Computed values

formula & space group & theory & theoretical energy band gap [eV] \\
\hline
ZrMg4N4 & P-1 & HSE & 2.4 \\
ZnLaRbTe3 & Cmcm & HSE & 2.3 \\